Calculated properties

Q: What does r²SCAN+rVV10 give for Cd2ZnTe3 (Cc)?
A: The bulk modulus B is 46 GPa.

Task: estimate the DFT (r2SCAN) result for ScZrCu2As3 (P2_1/m).
Answer: bulk modulus B 109 GPa

Q: What does r²SCAN+U give for AlWO4 (P-42_1m)?
A: The bulk modulus B is 260 GPa.

Task: estimate the DFT (r2SCAN) result for Ag6Ti2SnS9 (R3).
Answer: bulk modulus B 72 GPa

Q: What does DFT (r2SCAN) give for Sc2TaN2 (P4/nmm)?
A: The bulk modulus B is 197 GPa.

Task: estimate the DFT (r2SCAN) result for Cd2Ti4N3 (P6_3mc).
Answer: bulk modulus B 159 GPa

Q: What does DFT (r2SCAN) give for CoNi3Ge4 (Pmn21)?
A: The bulk modulus B is 158 GPa.

Q: What does DFT (PBEsol) give for WIr (P2/m)?
A: The bulk modulus B is 349 GPa.

Q: What does DFT (r2SCAN) give for NaFeB2O5 (P-1)?
A: The bulk modulus B is 105 GPa.

Task: estimate the DFT (r2SCAN) result for In3RhO6 (Ia-3).
Answer: bulk modulus B 184 GPa

Q: What does r²SCAN+rVV10 give for PtZn3 (I4/mmm)?
A: The bulk modulus B is 158 GPa.

Task: estimate the r²SCAN+rVV10 result for Hg2Al4SnSiAs8 (C2).
Answer: bulk modulus B 71 GPa

Q: What does r²SCAN+rVV10 give for GdGe15Te31I (P1)?
A: The bulk modulus B is 18 GPa.

Task: estimate the DFT (r2SCAN) result for NdAgOS (P4/nmm).
Answer: bulk modulus B 83 GPa

Task: estimate the DFT (r2SCAN) result for La2Au2Al (Immm).
Answer: bulk modulus B 76 GPa

Q: What does DFT (r2SCAN) give for beta-Ge3N4?
A: The bulk modulus B is 199 GPa.
In experiments on Ge3N4 (P63/m), the bulk modulus is 218 GPa (β).